Computed values

With r2SCAN, we obtain for Ag$_2$Al in P2$_1$/m a DOS(E$_F$) of 0.25 per eV per atom.
Calculations on HoNi2Ge2 in I4/mmm, no. 139 with r2SCAN yield a DOS(E$_F$) of 0.60 per eV per atom.
Calculations on Rh$_4$CuGa$_3$ in R$\bar{3}$m with r2SCAN yield a DOS(E$_F$) of 0.34 per eV per atom.
With r2SCAN, we obtain for HfTi$_3$Sn$_2$C$_2$ in P3m1 a DOS(E$_F$) of 0.44 per eV per atom.
Calculations on LaHfAu$_2$Ga$_2$ in P$\bar{6}$m2 with r2SCAN yield a DOS(E$_F$) of 0.47 per eV per atom.
Calculations on Ca$_6$Mg$_5$Ga in Immm with r2SCAN yield a DOS(E$_F$) of 0.66 per eV per atom.
Calculations on SrPd3Si2 in Imma with r2SCAN yield a DOS(E$_F$) of 0.48 per eV per atom.
Calculations on La$_2$Pd$_3$Ge$_3$ in Pmmn with r2SCAN yield a DOS(E$_F$) of 0.54 per eV per atom.
Calculations on HfTi$_2$Ta in P4/mmm with r2SCAN yield a DOS(E$_F$) of 0.91 per eV per atom.
Calculations on TiMnAs in Pnma with r2SCAN yield a DOS(E$_F$) of 0.26 per eV per atom.
With r2SCAN, we obtain for C14 TiCr$_2$ a DOS(E$_F$) of 0.53 per eV per atom.
With r2SCAN, we obtain for TiV2Au in Ama2 a DOS(E$_F$) of 0.84 per eV per atom.
With r2SCAN, we obtain for ordered Ta$_{0.5}$Nb$_{0.5}$Si$_2$ in C2/m a DOS(E$_F$) of 0.27 per eV per atom.
Calculations on Sr$_2$NiRh$_2$ in Cmce with r2SCAN yield a DOS(E$_F$) of 0.50 per eV per atom.
With r2SCAN+rVV10, we obtain for Na$_2$PdBr$_5$ in Cmcm a DOS(E$_F$) of 0.084 per eV per atom.
Calculations on Ba$_6$NiPdAu$_2$ in R3 with r2SCAN yield a DOS(E$_F$) of 0.47 per eV per atom.